Computed values

Compound  Symmetry  Functional  Remark  Calculated part of the energy gap Eg taken up by surface states [eV]  Calculated extent of occupied surface states into the band gap [eV]  Calculated extension of empty surface states into the gap from the conduction band edge [eV]
SnGa4Sb2Te  I-4, tetragonal  a search for surface states (r²SCAN+rVV10)  may differ on a face or cut of like energy; a narrow gap among heavy atoms, without spin-orbit coupling  0.00  0.00  0.00